Calculated properties

1. Ca6Ag3Ge5 (Cm), (001) facet, top layer CaGe, then CaGe, CaGe, CaGe and Ca and, on the other side, top layer Ca, then Ag and Ag: DFT-r2SCAN mean E_surf 0.78 J/m^2, average isotropic surface stress (positive = tensile) 1.0 N/m
2. Y3Zr2N4 (P-3m1), (0001) facet, top layer Y, then N and Zr: r²SCAN+rVV10 electron work function 3.62 eV
3. MgCdTe2 (P-4m2), interstitial Cd: r²SCAN+rVV10 with HSE06 band edges (remark: further charges may be stable) no-phonon line energy for hole trapping by the defect in charge state +1 1.57 eV, relaxation energy E_rel (hole capture, initial charge +1) 0.33 eV, average phonon energy for hole capture in charge state +1 19 meV, lower limit on the Huang–Rhys factor for hole capture by a center of charge +1 17.3, classical barrier for nonradiative hole capture in charge state +1 1.17 eV, luminescence band maximum for radiative capture of a hole by the defect with charge +1 1.24 eV
4. Sr5Bi3 (P63/mcm), (0001) facet, top layer half a layer of Sr, then Sr3Bi3: r²SCAN+rVV10 vertical relaxation of surface strontium (negative towards the centre of the slab) -0.12 Å
5. Sc3RhC4 (C2/m), (001) facet, top layer Sc, then Rh and, on the other side, top layer 2 C, then 2 Sc, 2 C and Sc: DFT-r2SCAN mean E_surf 1.76 J/m^2, average isotropic surface stress (positive = tensile) 0.3 N/m
6. RbH2PO2 (Pnma), (100) surface, ending in H over RbPO2: DFT-r2SCAN surface formation energy 0.21 J/m^2
7. SrCa3Cu (P21/m), (10-1) facet, top layer Ca, then Ca and Sr: DFT-r2SCAN mean of the two principal surface stresses (tension positive) 0.3 N/m
8. AgRhF6 (P-1), (10-1) facet, top layer F, then 2 F: DFT-r2SCAN magnetic moment within the atomic spheres of the uppermost Ag atoms 0.34 μ_B, magnetic moment within the atomic spheres of the uppermost Rh atoms 0.73 μ_B
9. FrSc(SeO4)2 (P-3), O self-interstitial: r²SCAN with HSE06 band edges unpaired electron number in the q = +2 state 2, unpaired electron number in the q = +1 state 1, unpaired electron number in the q = 0 state 2, unpaired electron number in the q = -2 state 0.00
10. Hf2Ti2C3 (C2/m): DFT-r2SCAN cell volume per atom 13.0 Å³/atom
11. ZrO2 (Pca21), interstitial Ni: DFT-HSE06 ε(4+/3+) − Ev 0.45 eV, Ec − ε(4+/3+) 5.06 eV, ε(3+/2+) − Ev 0.76 eV, Ec − ε(3+/2+) 4.75 eV, ε(2+/1+) − Ev 2.84 eV, Ec − ε(2+/1+) 2.67 eV
12. Cu2MgO4 (I41/a), (211) facet, top layer O, then O and MgO, from the bulk band edges: DFT-HSE06 EA 5.73 eV
13. Ir3Se8 (R-3), (11-20) facet, top layer half a layer of IrSe2, then Se: DFT-r2SCAN electron work function 5.22 eV
14. Cs3ZnH5 (I4/mcm), Sr at the Cs position, 8h site at (0.18, 0.68, 0), in equilibrium with the host's decomposition products: r²SCAN with HSE06 band edges E_f(q = +1, EF = E_VBM) -1.62 eV, E_f(q = 0, EF = E_VBM) 1.98 eV, E_f(q = -1, EF = E_VBM) 5.71 eV
15. BaIrP (P213), (110) facet, top layer Ba, then BaIrP: DFT-r2SCAN mean of the two principal surface stresses (tension positive) 0.5 N/m
16. Al17O21N3 (P1), Al vacancy, Wyckoff site 1a, x = 0.0, y = 1.0, z = 0.51: r²SCAN with HSE06 band edges (remark: further charges may be stable) PL band width W(300 K) for electron capture by the -2 state 0.79 eV
17. CsBa2Cr2F11 (I4/mmm), (001) facet, top layer half a layer of CsF, then Cr, from the bulk band edges: r²SCAN+U ionization potential (IP) 5.98 eV
18. IrIn2 (Fddd), (001) facet, top layer In, then Ir and, on the other side, top layer 2 In, then In: DFT-r2SCAN mean E_surf 0.94 J/m^2, average isotropic surface stress (positive = tensile) 1.4 N/m
19. NbNiB (Cmcm), (010) facet, top layer Ni, then Nb: DFT-r2SCAN surface formation energy 2.96 J/m^2
20. PrFe4Sb12 (Im-3), (111) facet, top layer PrSb3 (out of PrSb6), then 3 Sb, 3 Fe (out of 4 Fe) and 3 Sb and, on the other side, top layer Fe (out of 4 Fe), then 3 Sb (out of PrSb6) and 3 Sb: DFT-r2SCAN mean E_surf 0.87 J/m^2, average isotropic surface stress (positive = tensile) 0.1 N/m
21. Cu0.75Ag0.25GaS2 (I-42d), random alloy: DFT-HSE06 calculated Eg^SOC 2.08 eV, calculated bowing constant of the band gap 0.45 eV
22. corundum Al2O3, Fe interstitial migration, charge state +3, unpaired electrons: 1: RPA+ on r²SCAN's orbitals (remark: 1 of the search's elastic bands or relaxations gave no result, which could hide a lower path; If the spin changes on the way, to 3 unpaired electrons, the barrier in r2SCAN in the smaller cell could be as low as 3.35 eV; If the spin changes on the way, to 5 unpaired electrons, the barrier in r2SCAN could be as low as 2.87 eV; In HSE06 the form with 5 unpaired electrons is 0.38 eV lower, and its own barrier is 2.80 eV; this method missed its lab check) migration energy along the [0 0 1] direction 3.83 eV
23. SnMoO2 (C2/m): r²SCAN+rVV10 cell volume per atom 14.4 Å³/atom
24. NaZnP (P4/nmm), Na vacancy, under the most favorable growth conditions for the defect: r²SCAN with HSE06 band edges E_f(q = 0, EF = E_VBM) 0.98 eV, E_f(q = -1, EF = E_VBM) 1.02 eV
25. SrSc2S4 (Pnma), F at the S position, 4c position, (x, y, z) = (0.09, 0.25, 0.57), growth chemical potentials minimizing the defect's E_form: r²SCAN with HSE06 band edges formation energy with the Fermi level at midgap 0.09 eV
26. BaGa2As2 (P21/c), interstitial H: DD-RSH-CAM ε(1+/1-) − Ev 0.96 eV, Ec − ε(1+/1-) 0.75 eV
27. Tm3B5O12 (Pmna), Mg on Tm's site, site 8i at 0.14 -0.0 0.31, in the growth that favours it most: r²SCAN with HSE06 band edges (remark: further charges may be stable) E_f(q = 0, EF = E_VBM) 1.16 eV, E_f(q = -1, EF = E_VBM) 2.59 eV
28. Mg2AgSn (P4/mmm), (102) facet, top layer Mg, then AgSn: DFT-r2SCAN vertical relaxation of surface magnesium (negative towards the centre of the slab) 0.03 Å
29. Mg6ZrO8 (Fm-3m), Mg vacancy: r²SCAN with HSE06 band edges (remark: The perfect crystal gains by a distortion that a defect or a carrier set off in another calculation, so it is probably unstable at 0 K, and these numbers are for the undistorted form) unpaired electron number in the q = -1 state 1, unpaired electron number in the q = -2 state 0.00
30. Na2ZnS2 (Ibam), (010) facet, top layer Na, then S: DFT-r2SCAN mean of the two principal surface stresses (tension positive) 0.6 N/m
31. Y3Co11B4 (P6/mmm), (10-10) surface, ending in Y3Co3 over CoB2: DFT-r2SCAN electron work function 3.86 eV
32. ZrRhSb (F-43m), C at the Sb position, under the most favorable growth conditions for the defect: r²SCAN with HSE06 band edges (remark: further charges may be stable) formation energy with the Fermi level at midgap 4.82 eV